Hf on Al's site next to interstitial H in theta-Al2O3 in C2/m (charge +1, spin 1/2, on the Al site with 6 O at a mean 1.93 Å, about Cs symmetry, nucleus: Al with 6 O at 1.82 to 2.02 Å, 4.09 Å from the atom with the most spin, mean of 2 alike) was studied in r²SCAN on HSE06 geometries (remark: this charge is never the stable one), where its ²⁷Al quadrupolar coupling constant equals -4.36 MHz and its N↑ − N↓ in the atom's Voronoi cell equals 0.009 electrons.
Within DD-PBE0 on HSE06 geometries, a complex of a S atom occupying a N lattice site and a missing N atom in 2H-aluminum nitride (charge -1, spin 1/2, about C1 symmetry, nucleus: Al with 4 N at 1.86 to 1.90 Å, 6.07 Å from the atom with the most spin) is found to have a ²⁷Al quadrupolar coupling constant of -4.27 MHz and a N↑ − N↓ in the atom's Voronoi cell of 0.008 electrons.